DFT results

crystal, method, remark, result
trigonal SrMg2Bi2 (0001)/cubic Cs2ZrCl6 (111) stack, r2SCAN+rVV10, -, work of separation 0.256 J/m²; shortest distance across 2.71 Å; interface dipole 0.743 eV
rhombohedral Sb2Te3 (0001)/rhombohedral NaRhO2 (10-14) interface, r2SCAN+rVV10 with HSE06 band edges, -, valence offset (film less substrate) 0.751 eV; conduction offset (film less substrate) -2.29 eV
Pnma CoB(001) on Pnma TiSi(110), r2SCAN+rVV10, -, work of separation 3.69 J/m²; shortest distance across 2.00 Å; contact potential 0.759 eV
In on amorphous SiO2, r2SCAN with HSE06 band edges, a learned potential made the glass; doubtful, hole barrier 5.39 eV
trigonal Ni2In3 (01-11)/cubic Ge (100) stack, r2SCAN+rVV10, this method failed a lab check: work of separation, work of separation 1.78 J/m²
tetragonal Hf5Te4 (100)/cubic LaPb3 (100) stack, r2SCAN+rVV10, -, work of separation 0.805 J/m²; shortest distance across 2.98 Å; contact potential 0.0526 eV
1L-MgCl2/1L-ZrS2, r2SCAN+rVV10, -, binding energy 10.5 meV/Å²; spacing 3.34 Å; interface dipole -0.0910 eV
hexagonal TaB2 (10-12)/cubic K2PtCl6 (100) stack, r2SCAN+rVV10, -, shortest distance across 2.45 Å; interface dipole 0.325 eV